DFT results

rhombohedral LaLuAl2O6 in R3, rhombohedral
functional: HSE06
calculated Eg^dir: 6.78 eV